DFT results

| Formula | Symmetry | Theory | Result |
|---|---|---|---|
| CdAsSe3 | R-3 | rVV10 | modulus of rigidity (Hill average) 14.22 GPa; E_VRH 36.96 GPa; C11 72.47 GPa; C12 29.79 GPa; C13 15.75 GPa |
| Pt2CuAl3 | P-3m1 | PET-OMat-S (machine-learned potential) | modulus of rigidity (Hill average) 35.01 GPa; E_VRH 97.45 GPa; C11 237.1 GPa; C12 129.8 GPa; C13 95.98 GPa; C33 237.2 GPa |
| Li2SnO3 | Cmc21 | PET-MAD-S 1.6 (machine-learned potential) | modulus of rigidity (Hill average) 32.45 GPa; E_VRH 83.17 GPa; νH 0.282; polycrystalline longitudinal sound velocity 5.050 km/s; polycrystalline transverse sound velocity 2.784 km/s; Debye temperature from elastic constants 404.2 K |
| Hf2TiO6 | P-31m | SevenNet-0 (machine-learned potential) | modulus of rigidity (Hill average) 99.81 GPa; E_VRH 256.9 GPa; C11 369.8 GPa; C12 169.7 GPa; C13 143.3 GPa; C33 225.8 GPa |
| Ba2KSbO5 | Immm | SevenNet-l3i5 (machine-learned potential) | modulus of rigidity (Hill average) 30.18 GPa; E_VRH 79.09 GPa; νH 0.310; polycrystalline longitudinal sound velocity 4.599 km/s; polycrystalline transverse sound velocity 2.412 km/s; Debye temperature from elastic constants 304.6 K |
| AlAuS2 | P63/mmc | PET-OMat-S (machine-learned potential) | modulus of rigidity (Hill average) 17.68 GPa; E_VRH 49.24 GPa; C11 97.89 GPa; C12 37.09 GPa; C13 49.53 GPa; C33 305.8 GPa |
| Ag2BeI3Br | Cm | PET-OMAD-S (machine-learned potential) | modulus of rigidity (Hill average) 5.57 GPa; E_VRH 14.93 GPa; highest Gamma-point phonon wavenumber of the calculated cell 475.6 cm^-1; mixing enthalpy with respect to I-42m BeAg2I4 and I-42m BeAg2Br4 0.382 meV/atom; νH 0.341; polycrystalline longitudinal sound velocity 2.139 km/s |
| BaPdNiAl | R3m | MACE-MPA-0 (machine-learned potential) | modulus of rigidity (Hill average) 24.77 GPa; E_VRH 63.49 GPa; C11 107.7 GPa; C12 44.22 GPa; C13 16.56 GPa; C33 79.15 GPa |